DFT results

| Compound | Symmetry | Theory | Density of states within about 0.2 eV of the Fermi energy [states/eV per atom] | Hill-averaged shear modulus GH [GPa] | Young's modulus (Voigt–Reuss–Hill average) [GPa] | Elastic constant C11 [GPa] | Elastic constant C12 [GPa] | Elastic constant C13 [GPa] |
|---|---|---|---|---|---|---|---|---|
| GaSiV2 | P63/mmc | r²SCAN | 0.849 | 49.01 | 131.0 | 154.8 | 117.4 | 117.6 |